Computed values

compound & system & method & remark & result \\
\hline
aqueous oxidation of the Si-Si bond of Si(OH)3-SiH3 (a cluster model of silicon) by H2O2 with F⁻ & +3 explicit H2O, [preassociated etchant] = 1 M, stepwise oxidation & PBE0-D3(BJ)/SMD//B3LYP-D4 & this method missed its lab check & reactant-complex free energy at 25 °C, referenced to the free reactants -1.8 kJ mol⁻¹; ΔG(separated reactants → TS1) for Si-O formation with 2 H transfers at 25 °C 57.1 kJ mol⁻¹; G$_{rel}$ of the intermediate (adduct, 25 °C, separated reactants as reference) 49.7 kJ mol⁻¹; ΔG(25 °C) for separated reactants → TS2 (Si–Si and O–O cleavage with Si–O formation and H transfer) 68.2 kJ mol⁻¹; ΔG(separated reactants → product complex) at 25 °C -523.9 kJ mol⁻¹ \\
aqueous Ge-O scission with HCl as the etching species (Ge(OH)$_{2}$F-OGe(OH)$_{3}$ cluster for GeO$_{2}$) & extra explicit H2O: 3, etchant: 1 mol/L, preassociated, mechanism: associative & ωB97M-V/C-PCM//B3LYP-D4 & this method missed its lab check & reactant-complex free energy at 25 °C, referenced to the free reactants 18.0 kJ mol⁻¹; G$_{rel}$ of the 1st TS (forming Ge–Cl bond, 25 °C, zero at separated reactants) 17.5 kJ mol⁻¹; Gibbs energy change from the separated reactants to the first intermediate (adduct) at 25 °C 3.4 kJ mol⁻¹; ΔG of TS2 vs. separated reactants (H transfer, 25 °C) 8.5 kJ mol⁻¹; ΔG(IM2) relative to isolated reactants (adduct, T = 25 °C) 0.9 kJ mol⁻¹; Gibbs free energy of TS3 (Ge-O bond cleavage) relative to the separated reactants at 25 °C 23.4 kJ mol⁻¹ \\
the aqueous cleavage of the Si-C bond of Si(OH)3-CH3 (a cluster model of a low-k organosilicate) by H3PO4 & 3 further explicit waters, etchant at 1 mol/L, dissociative path & LC-ωPBE-D3(BJ)/SMD//B3LYP-D4 & this method missed its lab check & reactant-complex free energy at 25 °C, referenced to the free reactants 19.6 kJ mol⁻¹; Gibbs energy of the first transition state relative to the separated reactants (Si-C breaks and 2 H transfers, 25 °C) 171.1 kJ/mol; free energy of the bond-cleaved intermediate (no replacement group bound) with respect to the isolated reactants at 25 °C 147.8 kJ mol⁻¹; Gibbs free energy of TS2 (Si–O bond formation and 4 H transfers) relative to the separated reactants at 25 °C 160.7 kJ mol⁻¹; ΔG(separated reactants → product complex) at 25 °C -68.7 kJ mol⁻¹ \\
cleavage of the Si–H bond in Si(SiH$_{3}$)$_{3}$-H (Si cluster model) by aqueous OH⁻ & 3 additional explicit water molecules, 1 M etchant, associative mechanism & DLPNO-CCSD(T)/CBS//B3LYP-D4 plus ωB97M-V/SMD solvation & this method missed its lab check & reactant-complex free energy at 25 °C, referenced to the free reactants 37.1 kJ mol⁻¹; G$_{rel}$ of the 1st TS (forming Si–O bond, 25 °C, zero at separated reactants) 59.1 kJ mol⁻¹; G$_{rel}$ of the intermediate (adduct, 25 °C, separated reactants as reference) 43.5 kJ mol⁻¹; Gibbs free energy of TS2 (Si–H bond cleavage with H transfer) relative to the separated reactants at 25 °C 88.3 kJ mol⁻¹; ΔG(separated reactants → product complex) at 25 °C -52.4 kJ mol⁻¹ \\
Si-O bond breaking by F⁻ in the water-solvated Si(OSiH$_{3}$)(CH$_{3}$)$_{2}$-OSiH$_{3}$ cluster model of a low-dielectric-constant organosilicate & adduct-free direct pathway, 1 M etchant, 3 added explicit waters & LC-ωPBE-D3(BJ)/SMD//B3LYP-D4 & this method missed its lab check & reactant-complex free energy at 25 °C, referenced to the free reactants 41.1 kJ mol⁻¹; activation free energy with respect to the isolated reactants at 25 °C (Si–F formation with Si–O scission) 127.7 kJ mol⁻¹; ΔG(separated reactants → product complex) at 25 °C 63.6 kJ mol⁻¹ \\
splitting of the SiH-Si bond by HF$_{2}$⁻ at a (111)-type corner atom of a water-solvated ten-atom silicon cage with dangling bonds saturated by hydrogen & 3 additional explicit water molecules, 1 M etchant, associative mechanism & PBE0-D3(BJ)/SMD//B3LYP-D4 & this method missed its lab check & reactant-complex free energy at 25 °C, referenced to the free reactants 29.9 kJ mol⁻¹; ΔG(separated reactants → TS1) for Si-F formation with 2 H transfers at 25 °C 76.5 kJ mol⁻¹; G$_{rel}$ of the intermediate (adduct, 25 °C, separated reactants as reference) 67.7 kJ mol⁻¹; G$_{rel}$(TS2) for Si-Si scission and H transfer (T = 25 °C, isolated reactants = 0) 128.3 kJ mol⁻¹; ΔG(separated reactants → product complex) at 25 °C -2.2 kJ mol⁻¹ \\
aqueous-phase scission of the germanium–silicon bond in GeH(GeH$_{3}$)(SiH$_{3}$)-SiH$_{3}$ (a molecular model for SiGe) by the F⁻ ion & adduct-free direct pathway, 1 M etchant, 3 added explicit waters & PBE0-D3(BJ)/SMD//B3LYP-D4 & this method missed its lab check & reactant-complex free energy at 25 °C, referenced to the free reactants 33.7 kJ mol⁻¹; Gibbs energy of the first intermediate relative to the separated reactants (with the bond broken and a new group on the center, 25 °C) 172.6 kJ/mol; ΔG(separated reactants → Int2) at 25 °C, with the bond cleaved and a new substituent on the central atom 178.4 kJ mol⁻¹; Gibbs free energy change at 25 °C from the isolated reactants to the third transition state (transfer of hydrogen) 182.0 kJ mol⁻¹; ΔG(separated reactants → product complex) at 25 °C 82.4 kJ mol⁻¹ \\
the aqueous cleavage of the Ge-O bond of GeH3-OH by HCl & 3 further explicit waters, etchant at 1 mol/L, its parts already together, associative path & PBE0-D3(BJ)/SMD//B3LYP-D4 & this method missed its lab check & reactant-complex free energy at 25 °C, referenced to the free reactants 6.8 kJ mol⁻¹; ΔG(separated reactants → TS1) for Ge-Cl formation with 2 H transfers at 25 °C 25.8 kJ mol⁻¹; G$_{rel}$ of the intermediate (adduct, 25 °C, separated reactants as reference) 0.0 kJ mol⁻¹; ΔG(separated reactants → product complex) at 25 °C -1.7 kJ mol⁻¹ \\